DFT results

## monoclinic LiYI3 (P2_1/m, monoclinic)
r2SCAN+rVV10 shifted to the HSE06 gap results
zero-frequency electronic refractive index: 2.50
high-frequency dielectric constant: 6.24
589 nm refractive index: 2.00
birefringence Δn at long wavelengths: 0.746
589 nm birefringence: 0.359
energy at which direct absorption first reaches 1 per micrometre: 1.04 eV

## MgHfPd2Ga2 (P-3m1)
DFT-r2SCAN results
ρ × λ (worst axis): 11.9 ×10⁻¹⁶ Ω m²

## Sr2Cu4InGa3 (P-4m2)
DFT-r2SCAN results
per-atom electron population of the occupied Ga(4s) states: 1.5
band center ε_4s − E_F of occupied Ga states: -6.18 eV
per-atom electron population of the occupied Ga(4p) states: 2.7
band center ε_4p − E_F of occupied Ga states: -2.33 eV

## monoclinic La4Al2O9 (P2_1/c, monoclinic)
r2SCAN shifted to the HSE06 gap results
energy at which direct absorption first reaches 1 per micrometre: 6.03 eV
computed blueshift of the absorption onset from the bandgap: 0.32 eV
energy at which direct absorption first reaches 10 per micrometre: 6.46 eV
α at 589 nm (direct transitions only): 0.00 per μm
ideal solar cell efficiency for a 0.5 μm thick absorber with direct absorption only: 0.0 %

## orthorhombic NdNi2In (Pmma, orthorhombic)
DFT-r2SCAN results
reflectance at 450 nm: 54 %
reflectance at 550 nm: 55 %
reflectance at 633 nm: 54 %
reflectance at 650 nm: 55 %

## Na2Cu2USe4 (C2/m)
r2SCAN shifted to the HSE06 gap results
computed blueshift of the absorption onset from the bandgap: 0.45 eV
energy at which direct absorption first reaches 10 per micrometre: 2.28 eV
α at 589 nm (direct transitions only): 0.24 per μm
ideal solar cell efficiency for a 0.5 μm thick absorber with direct absorption only: 16.6 %

## monoclinic CuGaOS (P2_1/c, monoclinic)
DFT-r2SCAN results
per-atom electron population of the occupied O(2p) states: 4.9
O 2p-band center vs. VBM (occupied states): -5.53 eV
per-atom electron population of the occupied S(3p) states: 4.9
S 3p-band center vs. VBM (occupied states): -4.37 eV

## rhombohedral Na2YGaI6 (R3, rhombohedral)
r2SCAN+rVV10 results
average Bader charge of Na: 0.87 e
average Bader charge of Y: 1.98 e
average Bader charge of Ga: 0.58 e
average Bader charge of I: -0.72 e

## hexagonal Nb3AsS3 (P6_3/m, hexagonal)
DFT-r2SCAN results
ρ × λ (worst axis): 97.9 ×10⁻¹⁶ Ω m²

## monoclinic RhV2S6 (C2/m, monoclinic)
r2SCAN+rVV10 results
real part ε_1 of the complex permittivity for 633 nm light: 8.0
imaginary part of the dielectric function at 633 nm: 12

## hexagonal AlHf4N3 (P6_3/mmc, hexagonal)
DFT-r2SCAN results
reflectance at 450 nm: 60 %
reflectance at 550 nm: 64 %
reflectance at 633 nm: 62 %
reflectance at 650 nm: 61 %

## tetragonal Cs2CdCrCl6 (I4/mmm, tetragonal)
r2SCAN+U+rVV10 results
DOS effective mass m_d* of the conduction band: 0.67 m₀
effective density of states in the conduction band at 300 K: 1.4e+19 cm^-3
spacing of the two lowest conduction bands in the spin channel of the CBM: 2.88 eV
ΔE from CBM to opposite-spin CBM: 1.20 eV
effective mass (holes): 1.5 m₀
m*_DOS,h: 1.0 m₀

## tetragonal Ti2MnIr2PdAl2 (P-4m2, tetragonal)
DFT-r2SCAN results
G: 99.8 GPa
Young's modulus E: 260 GPa
Poisson's ratio ν: 0.30
density: 10.4 g/cc
hydrostatic bulk modulus: 219 GPa
universal anisotropy: 0.43

## CsRbAl2I8 (R-3)
r2SCAN+rVV10 results
I 5p-band center vs. VBM (occupied states): -1.13 eV

## trigonal V3CrIn2C2 (P3m1, trigonal)
DFT-r2SCAN results
d_NN(Cr–C): 1.99 Å
d_NN(V–C): 2.03 Å
d_NN(V–In): 2.91 Å

## rock salt strontium selenide
GW (G0W0 from r2SCAN) results
computed E_g^dir: 4.65 eV
Z(VBM): 0.79
Z(CBM): 0.82
computed E_g (with SOC): 3.88 eV
computed direct band gap with SOC: 4.52 eV
experimental value: smallest direct gap 4.47 eV (NaCl type, single crystal, 2 K, direct gap at X point), band gap 3.81 eV (NaCl type, single crystal, 2 K, indirect, X conduction band to Gamma valence band)

## monoclinic Pd8Bi2As (C2/m, monoclinic)
DFT-r2SCAN results
real part ε_1 of the complex permittivity for 633 nm light: -4.6
imaginary part of the dielectric function at 633 nm: 20

## tetragonal Ti4Ru5Al (P4/mmm, tetragonal)
DFT-r2SCAN results
average QTAIM atomic volume of Ti: 9.0 Å³
average QTAIM atomic volume of Ru: 20.0 Å³
average QTAIM atomic volume of Al: 5.8 Å³

## rhombohedral Rb4IO6 (R-3c, rhombohedral)
DFT-r2SCAN results
saturation magnetization: 0.052 T
degree of spin polarisation at the Fermi energy: -100 %

## CH4N2S (Pmc21)
r2SCAN+rVV10 shifted to the HSE06 gap results
energy at which direct absorption first reaches 1 per micrometre: 4.60 eV
computed blueshift of the absorption onset from the bandgap: 0.13 eV
energy at which direct absorption first reaches 10 per micrometre: 4.91 eV
α at 589 nm (direct transitions only): 0.00 per μm
ideal solar cell efficiency for a 0.5 μm thick absorber with direct absorption only: 0.0 %

## La4Pd5Pt2 (P2/m)
DFT-r2SCAN results
shortest Pt–Pt bond length: 2.75 Å
d_NN(Pd–Pt): 2.76 Å
shortest Pd–Pd bond length: 2.77 Å
d_NN(La–Pd): 2.91 Å

## triclinic C8H9CuN5O3S (P-1, triclinic)
r2SCAN+rVV10 results
d_NN(N–H): 1.01 Å
d_NN(C–H): 1.08 Å
d_NN(O–N): 1.23 Å
d_NN(C–N): 1.30 Å
d_NN(C–S): 1.76 Å
d_NN(Cu–N): 1.96 Å

## tetragonal NbVMoRu (P4mm, tetragonal)
DFT-r2SCAN results
average Bader charge of Nb: 0.89 e
average Bader charge of V: 0.87 e
average Bader charge of Mo: -0.58 e
average Bader charge of Ru: -1.19 e

## FrK4Cl5 (Immm)
DFT-HSE06 results
computed E_g^dir: 5.92 eV
computed E_g (with SOC): 5.70 eV
computed direct band gap with SOC: 5.75 eV